DFT results

Crystal & Symmetry & Case & Functional & Remark & Result \\
\hline
H-saturated Si(100)-2×1 (two H per dimer, one on each Si) & - & band of the bend of CH bonded to two C and Hf (mixed with the C-C stretch of CH bonded to two C and Hf; the 4th highest in wavenumber of 6 such; 2 modes per cell) at the reacting site after the step Si-H* + HfCp(NMe2)3 → Si-Hf(C5H5)(NMe2)2* + HNMe2, cell covering 1.2 square nanometres & rev-vdW-DF2 & not checked against measurements; the product may have lower forms & integrated IR absorption intensity per cell, polarised along the surface normal 8.1 km/mol \\
a-InGaZnO4 & - & O atom (bonded to 1 In and 2 Ga; 3.46 Å from the defect) at an O vacancy holding one H (charge +1; as H on metal; the missing O was bonded to 2 Ga and 1 Zn; nearest metals Ga at 1.9 Å, Zn at 2.4 Å, Ga at 2.9 Å, Ga at 3.0 Å and In at 3.5 Å) & HSE06 on r2SCAN geometries & such values missed their lab check; a learned potential made the glass & ¹⁷O C_Q 4.94 MHz \\
ZnS & No. 216 & (111) intrinsic stacking fault, 3% compressive strain normal to the plane, including the work done against the constant normal stress & r2SCAN & - & excess volume per unit fault area, ΔV/A 0.027 Å; electron potential-energy step across the fault, towards the cation face 0.030 eV \\
layered hexagonal (held flat) ZnO with Cd on 8.33% of the cation sites & - & stress-free, one quasi-random Zn44Cd4O48 cell & HSE06 on r2SCAN+rVV10 geometries & not checked against measurements & relative energy (wurtzite phase = 0) 128.4 meV per formula unit \\
gas-phase dissociation Zn(NHtBu) → Zn + NHtBu & - & - & r2SCAN-D4//ωB97X-D3(BJ) & not checked against measurements & bond dissociation energy at 0 K 0.86 eV \\
amorphous Al2O3 surface bearing 7.2 OH groups per nm² & - & reaction Mo(CO)6 → Mo(CO)5* + CO at a full inhibitor layer of methanesulfonic acid (bound by MeSO3H + OH* → CH3SO3* + H2O; 3.6 per nm²), cell footprint 1.11 nm² & ωB97M-V//r2SCAN+rVV10 & not checked against measurements; one patch of a glass that a learned potential made; the slab has a lower form & ΔE, separated reactants → adsorbed products 1.50 eV; reaction energy to the fully separated products, referenced to the separated reactants 1.63 eV \\
surface-bound SiIN(CH3)2 on silicon-terminated tetragonal WSi2(112) & - & - & optB88-vdW//rev-vdW-DF2 & the same calculation in rev-vdW-DF2 missed its lab check; some starts fell apart, so it may be short-lived & formation energy with gas-phase CH4, NH3, SiH4, HI and H2 molecules as reference -0.63 eV \\
CHCHO adsorbed on Mo(321) & - & - & rev-vdW-DF2 & this method missed its lab check & E_form (ref. CH4(g), H2O(g), H2(g)) 0.68 eV \\
amorphous indium-gallium oxide (1:5 In:Ga) & - & O atom (bonded to 1 In and 2 Ga; 3.71 Å from the defect) at an O vacancy (charge 0; the missing O was bonded to 1 In and 3 Ga; nearest metals Ga at 1.3 Å, In at 2.2 Å, Ga at 2.4 Å, Ga at 3.0 Å and In at 3.5 Å) & LAK on r2SCAN geometries & such values missed their lab check; a learned potential made the glass & ¹⁷O C_Q 5.68 MHz \\
TiSi & No. 62 & (201) surface, outer planes as cut: TiSi/Si/Si/TiSi at depths of 0.0/0.6/0.9/1.5 Å, axes: 6.5 × 3.6 × 5.0 Å & rev-vdW-DF2 & not checked against measurements & work function 4.2 eV \\
the reaction SiCl3N(CH3)2* → N(CH3)2* + SiCl3* on Si-terminated TaSi2(10-12) & - & - & harmonic transition-state theory on optB88-vdW//rev-vdW-DF2 & the same calculation in rev-vdW-DF2 missed its lab check on barriers & log₁₀ of the forward rate constant k_f (s⁻¹) at 200 °C -0.8; log₁₀ of the forward rate constant k_f (s⁻¹) at 300 °C 1.5; log₁₀ of the forward rate constant k_f (s⁻¹) at 400 °C 3.1; log10 of the reverse rate coefficient in s⁻¹ per surface site at 300 °C, for unit coverages of the reacting species -4.7; base-10 logarithm of the reactive sticking coefficient at 300 °C -9.3 \\
gaseous Ga(OSiH3)⁻ & - & doublet, anion of: (siloxo)gallium & ωB97X-D3(BJ) & more diffuse functions might bind the anion more; the ion is at best metastable & d(Ga–O) 1.928 Å \\
ZnO & - & nearest-neighbor V_{O}–N_{O} pair, charge -1, Cs symmetry, atom: the defect's N, with 4 Zn as neighbours & r2SCAN & - & Einstein wavenumber ν̃_E in the stiffest direction with the remaining atoms held fixed 597 1/cm; second-highest vibrational wavenumber from the single-atom partial Hessian (all other atoms frozen) 596 1/cm; ν̃_E (softest axis, all other atoms fixed) 563 1/cm \\
ferroelectric LiNbO3 & No. 161 & Ru_{Li} defect & HSE06 & less sure for a partly filled d or f shell; the host's gap is unsure & double donor level (2+/+) above E_v 3.09 eV; double donor level (2+/+) below E_c 2.14 eV \\
the aqueous cleavage of the Si-O bond of Si(C2H5)(OH)2-OSiH3 (a cluster model of a low-k film or a silane's monolayer) by water (helped by H3PO4) & - & 3 further explicit waters, etchant at 1 mol/L, an alternative to the lowest path found, associative path & PBE0-D3(BJ)/SMD//B3LYP-D4 & this method missed its lab check & activation free energy at 25 °C (largest rise from the reactants or any earlier minimum) 99.0 kJ/mol \\
solid Ga2(tmeda)(Me)6 & - & P21/c phase, molecular solid, 2 formula units in each primitive cell & rev-vdW-DF2 & this method missed its lab check on differences between like compounds; probably too high, as the crystal has no thermal expansion or disorder; a very soft mode may overstate the entropy and pressure & ΔS_sub(298 K, 1 bar) 256 J/(mol K) \\
water molecule taken up intact or as two OH groups by an amorphous oxide of indium, gallium and zinc in the atomic ratio 2:1:2 & - & Fermi level at the conduction band minimum, against water vapour & DD-PBE0 & a learned potential made the glass; not checked against measurements, and a related check on crystals missed; without dispersion & standard deviation over sites beside voids of the formation energy (charge 0, as two hydroxyls) 0.36 eV; standard deviation over sites beside voids of the formation energy (charge 0, as a whole molecule) 0.25 eV \\
Al3Sc & No. 221 & free-standing (111) nanofilm (thickness 1.42 nm), 6-layer slab at 300 K, current in the [10-1] direction, from site projections within atomic spheres & r2SCAN & - & relative contribution of atomic layer 1 from the top (aluminum and scandium) to the ballistic conductance 18.9 %; relative contribution of atomic layer 2 from the top (aluminum and scandium) to the ballistic conductance 18.6 %; relative contribution of atomic layer 3 from the top (aluminum and scandium) to the ballistic conductance 12.5 % \\
gaseous Rh(PF3)4 & - & name: tetrakis(trifluorophosphine)rhodium & ωB97M-V//ωB97X-D3(BJ) & - & Rh 4d character of the orbital vacated on vertical ionization 29 %; P 3p character of the orbital vacated on vertical ionization 28 %; P 3s character of the orbital vacated on vertical ionization 19 %; F 2p character of the orbital vacated on vertical ionization 12 %; share of the vertical-ionization hole orbital not accounted for by the isolated atoms' occupied shells 10 %; RMS radius of the orbital vacated by vertical ionization 2.0 Å \\
bare Rh(111) & - & surface Rh atom (bonded to 9 Rh, and to C of the adsorbate; 0.1 Å above the adsorbate-free surface's top heavy atom) beside intact adsorbed Ru(EtCp)2, coverage 1.01 per nm² & r2SCAN+rVV10 & partly dissociated, with a bond stretched by over 18% & shortest Rh–Rh bond length 2.65 Å; maximum Rh–Rh bond length 2.77 Å; Rh(surface)-C(adsorbate) bond distance 2.09 Å \\
HCN/RuAl(100) (Al-terminated) & - & - & optB88-vdW//rev-vdW-DF2 & the same calculation in rev-vdW-DF2 missed its lab check & adsorption energy (negative values indicate binding) -1.50 eV; E_form (ref. CH4(g), NH3(g), H2(g)) 1.59 eV \\
the gas-phase reaction LaCp3 → LaCp2 + Cp & - & - & PBE0-D3(BJ) & not checked against measurements & reaction enthalpy for bond cleavage at 298 K 404.8 kJ/mol; ΔS of reaction at T = 298 K and p = 1 bar 201 J/(mol K) \\
SiCH3* → CH3* + Si* on the (111) face of CoSi2 terminated by Si & - & - & harmonic transition-state theory on r2SCAN+rVV10//rev-vdW-DF2 & the same calculation in rev-vdW-DF2 missed its lab check on barriers & log₁₀ of the forward rate constant k_f (s⁻¹) at 200 °C -6.8; log₁₀ of the forward rate constant k_f (s⁻¹) at 300 °C -3.4; log₁₀ of the forward rate constant k_f (s⁻¹) at 400 °C -1.0; log10 of the reverse rate coefficient in s⁻¹ per surface site at 300 °C, for unit coverages of the reacting species 1.2 \\
a-SiN:H ([H] = 20 at.%, cell composition Si44N62H26) & - & one Ne atom, one cell's bottleneck, 6 Si/6 N ring, center 1.18 Å from nearest undisplaced glass atom, min. contact Ne–H 1.85 Å & transition-state theory on r2SCAN+rVV10 & not checked against measurements; the glass is a bond-switching model; uncertain by an order of magnitude or more; a real film may be far more permeable & log_10 of the 25 °C dilute-gas permeability through that cell, expressed in mol s⁻¹ m⁻¹ Pa⁻¹ -45.7; log_10 of the 200 °C dilute-gas permeability through that cell, expressed in mol s⁻¹ m⁻¹ Pa⁻¹ -33.9; log_10 of the 400 °C dilute-gas permeability through that cell, expressed in mol s⁻¹ m⁻¹ Pa⁻¹ -27.9 \\
Mg2Ga5 & No. 139 & relaxed using the r2SCAN functional & LAK & - & v_F (Fermi-surface average) 9.84 ×10⁵ m/s \\
gas-phase reaction HfCpEt3 → HfCpHEt2 + C2H4 & - & - & ωB97M(2)//PBE0-D3(BJ) & not checked against measurements & ΔH_rxn at 298 K 112.7 kJ/mol \\
Ge & - & Rh_{Ge} defect, q = -1, without phonon-carrier scattering & r2SCAN + T-matrix and Boltzmann transport & this method missed its lab check on dopants that give free carriers; rough, as its electronic state depends on the k-points & defect concentration for a 10% reduction in lattice thermal conductivity at 300 K 1.4e+18 per cm³; defect concentration for a 50% reduction in lattice thermal conductivity at 300 K 4.7e+19 per cm³ \\
pristine W(110) & - & reaction Ta(NMe2)5 → Ta(NMe2)4* + NMe2* (Ta(NMe2)5 = pentakis(dimethylamido)tantalum) at a full inhibitor layer of butanethiol (bound by BuSH → C4H9* + S* + ½ H2; 2.7 per nm²), cell footprint 1.48 nm² & optB88-vdW//r2SCAN+rVV10 & not checked against measurements; a product has no bond to the surface, and might desorb; the inhibitors move aside, over an unknown barrier & ΔE, separated reactants → adsorbed products -0.25 eV \\
B2 NiAl & No. 221 & Ge_{Al} defect & RPBE & not checked against measurements & relaxation volume ΔV_rel 0.8 Å^3; rate of change of formation energy with (001) in-plane biaxial tensile strain -5 meV/%; strain derivative of the defect formation energy under uniaxial tension along [100] -2 meV/% \\
reaction Hacac* → acac* + H* on Si-terminated PtSi(011) (axes b < a < c) & - & Hacac: acetylacetone (enol), acac: acetylacetonate & r2SCAN+rVV10//rev-vdW-DF2 & not checked against measurements & reaction energy with each species adsorbed separately -0.75 eV \\
isolated neutral Cd–Ba atom pair & - & head-on approach along the lowest potential curve found, at the stated c.m. energy & scalar-relativistic r2SCAN & not checked against measurements & r_min(E = 1000 eV) 0.734 Å; r_min(E = 3000 eV) 0.530 Å \\
all-amorphous HfO2-on-In2O3 stack & - & In atom (bonded to 4 O at 2.00 to 2.09 Å; 3.4 Å into the amorphous In2O3 from the interface) in a stack & HSE06 ΔSCF & atoms' shifts narrowly missed their lab check; one small model of the interface & In 3d binding energy shift relative to the average inside the amorphous In2O3 0.20 eV \\